Calculated properties

Crystal; Symmetry; System; Theory; Remark; Result; experiment
wurtzite AlN; P63mc; (11-20) surface, 4.7 Å film; r2SCAN+D4; -; surface energy 2.81 J/m²; -
aluminium; -; film with its surfaces parallel to the (111) planes, about 12 Å thick; GGA-PBE; -; density of states within about 0.2 eV of the Fermi level 0.474 states/eV per atom; -
GeSiO4; Cmmm; Bi_Ge center, 1 in 4; r²SCAN; doubtful; "net spin moment of the cell 0.500 μB; largest spin moment on one atom 0.125 μB"; -
Co2NiPt2CuAl6; Pmm2; -; PET-OMat-S (machine-learned potential); -; bulk modulus 161 GPa; -
W3MoSe8; Imm2; neutral Se vacancy (site 4 of 4), 24-atom cell; r2SCAN0; -; "calculated widest gap near the Fermi level 1.504 eV; calculated gap between filled and empty levels 1.504 eV"; -
LuScO3; P3m1; -; DFT-LDA; -; "lattice constant a 3.428 Å; lattice constant c 5.506 Å"; -
K3TaNb2O9; P4mm; neutral Nb vacancy (site 1 of 2), 30-atom cell; GGA-PBE; -; "mean outward shift of the defect site's first shell of neighbours 0.133 Å; largest shift of a host atom 0.286 Å"; -
α-aluminum(III) oxide; -; V_O⁰ center, 40-atom cell, Al-rich; GGA-PBEsol; doubtful: it includes the strain energy of another functional's geometry; formation energy 1.79 eV; -
zinc blende SiGe; -; (110)-oriented surface, 9.9 Å film, hydrogen-capped; r²SCAN; -; electron affinity 3.35 eV; -
Si3Ge2Sn; P3m1; (11-20) surface, 6.0 Å film, hydrogen-capped; r²SCAN; -; electron affinity 3.16 eV; -
CuAl4; C2/m; (001) surface, 5.9 Å film; GGA-PBE; -; density of states within about 0.2 eV of the Fermi level 0.410 states/eV per atom; -
Zn2PI; P3m1; (11-20)-oriented surface, 8.1 Å film; GGA-PBEsol; -; surface energy 0.32 J/m²; -
ZrTi3O8; Cmmm; (100)-oriented surface, 9.7 Å film; r²SCAN; -; electron affinity 5.73 eV; -
TiIn3; Imm2; -; SevenNet-0 (machine-learned potential); -; volume 22.4 Å³ per atom; -
elemental ruthenium; -; (0001)-oriented surface, 17.2 Å film; GGA-PBEsol; doubtful: it includes the strain energy of another functional's geometry; surface energy 3.06 J/m²; -
CdAl5; P2/m; (001)-oriented surface, 7.2 Å film; DFT-LDA; -; work function 4.22 eV; -
InGaAl2O6; R3; V_O⁰ center (3-fold site), 40-atom cell, from the pure elements; GGA-PBEsol; -; formation energy 5.25 eV; -
InB3N4; P-43m; -; PET-OMAD-S (machine-learned potential); -; "shear modulus (Hill average) 155.9 GPa; Young's modulus (Hill average) 392.2 GPa; highest zone-centre vibration of the computed cell 991.7 cm⁻¹; energy of mixing from BN and InN in the F-43m structure 700.6 meV/atom"; -
thortveitite-type YPS; -; (110)-oriented surface, 5.4 Å film; MACE-MPA-0 (machine-learned potential); -; surface energy 1.11 J/m²; -
orthorhombic tridymite (SiO2); C2221; (110) surface, 8.8 Å film; GGA-PBE; -; electron affinity 4.41 eV; SiO2 (amorphous): electron affinity 0.9 eV (298 K)
W3MoGe2Si6; Imm2; -; PET-OMat-S (machine-learned potential); -; formation energy -0.25 eV per atom; -
SrAg2Sn2; I4/mmm; Sr_Sn⁰ center, 25-atom cell; GGA-PBE; -; density of states within about 0.4 eV of the Fermi level 0.350 states/eV per atom; -
Cd3ZnSe4; P-43m; -; GGA-PBEsol; -; formation energy -0.55 eV per atom; -
SbAsI6; R3; -; PBE+D3(BJ); -; bulk modulus 13 GPa; -